Simulation summary

vanadium molybdenum carbide (VMoC) (P3m1, No. 156), (11-20) surface plane, d_slab = 4.4 Å
functional: DFT-PBEsol
density of states within about 0.2 eV of the Fermi level: 1.185 states/eV per atom

LaNiGeN (P4/nmm, No. 129), neutral La-site vacancy (V_La), 32-atom supercell
functional: vdW-DF2
density of states within about 0.4 eV of the Fermi level: 0.448 states/eV per atom

SbAsS3 (Pnma, No. 62), Bi-for-Sb substitution (Bi_Sb), on 1 of 8 sublattice sites
functional: r²SCAN+rVV10
remark: doubtful: the cells may differ in a second way, such as a distortion that only some of them made, so their differences needn't come from the stated change
calculated widest gap near the Fermi level: 1.453 eV
calculated gap between filled and empty levels: 1.453 eV
experiment: SbAsS3 (amorphous): optical gap 1.93 eV (film, 298 K, indirect allowed Tauc fit, as-prepared, optical transmission)

zinc blende GaN (F-43m, No. 216)
functional: DFT-PBEsol
onset of strong absorption (10 per μm): 3.506 eV
reflectance at 589 nm: 19.00 %
refractive index at 589 nm: 2.523
extinction coefficient at 589 nm: 0.219
refractive index at 193 nm: 2.837
extinction coefficient at 193 nm: 1.335
experiment: refractive index 2.5 (zincblende, at 413 nm)

Mg2RhNiSb2 (Ibam), (010) surface, 18.6 Å film
functional: HISS
remark: doubtful: it includes the strain energy of another functional's geometry
surface energy: 0.67 J/m²

V3Cr2 (I4/mmm), (001) surface, 14.5 Å film
functional: DFT-PBEsol
surface energy: 2.93 J/m²

YNi2SiP (I4mm), (100) surface, 7.7 Å film
functional: MS-B86bl
work function: 3.96 eV

tantalum niobium carbide (Ta3NbC4) (Pm-3m, No. 221)
functional: DFT-PBEsol
volume: 11.0 Å³ per atom

CsRb2Ag3AsP (R3m, No. 160)
functional: DFT-HSE06
volume: 30.9 Å³ per atom

SiAs2, neutral Si-site vacancy (V_Si) (site 2 of 2) in a sheet, 48-atom supercell
functional: DFT-PBEsol
electron affinity: 4.74 eV

monoclinic In2Ge2O7, Cu-for-Ge substitution (Cu_Ge), on 1 of 6 sublattice sites
functional: DFT-r2SCAN
net spin moment of the cell: 1 μB
largest spin moment on one atom: 0.385 μB

MoIr2 intermetallic (Pnma, No. 62)
functional: DFT-r2SCAN
formation energy: -0.36 eV per atom

PbSnSe2 (P-1), neutral Pb-on-Sn antisite (site 1 of 2), 24-atom cell
functional: DFT-PBEsol
mean outward shift of the defect site's first shell of neighbours: 0.048 Å
largest shift of a host atom: 0.052 Å

LaY14Zr intermetallic (P4/mmm, No. 123), neutral Y-site vacancy (V_Y) (site 5 of 5), 32-atom supercell
functional: DFT-r2SCAN
mean outward shift of the defect site's first shell of neighbours: -0.033 Å
largest shift of a host atom: 0.693 Å

tin telluride (Sn3Te) (P4/mmm, No. 123), (110) surface plane, d_slab = 9.2 Å
functional: v2-sregTM
work function: 4.01 eV

Sr4Sn2Bi5 (P-1), neutral Bi vacancy (site 3 of 3), 33-atom cell, from the pure elements
functional: DFT-PBEsol
formation energy: 0.74 eV